| compound | case | functional | W-B distance (additional bond between the two reactants) [Å] | W-B Mayer bond order (additional bond between the two reactants) | total Hirshfeld charge on the first reactant's atoms [e] | net spin population on the first reactant's atoms |
|---|---|---|---|---|---|---|
| intermediate in the gas-phase ligand-exchange reaction WHCl₄ + BH₃ → WH₂Cl₃ + BH₂Cl | doublet, with both the old and the new bonds, off the path | ωB97X-V | 2.64 | 0.20 | 0.15 | 1.00 |